Calculated properties

Formula, Space group, Method, Br-site bond distance averaged over the first neighbor shell [Å]
monoclinic Cs₅RbBr₆, "P2/m, monoclinic", GGA-PBE, 3.967
monoclinic Sb₄Bi₃Br₃, "C2/m, monoclinic", GGA-PBE, 3.080